{"formula": "triclinic Ca3Pd2Sn3", "sg": "P-1", "case": "neutral missing Sn atom (v_Sn) (3-fold site), 32 atoms/cell", "xc": "HISS", "average DOS within approximately ±0.4 eV of the Fermi level [states/eV per atom]": 0.317}